Calculated properties

Task: estimate the PBEsol+D3(BJ) result for Ge3SnSiC3 (space group #8) (remark: doubtful: it includes the strain energy of another functional's geometry).
Answer: energy of mixing from Ge3Si2C3 and Ge3Sn2C3 in the Fmm2 structure -12.22 meV/atom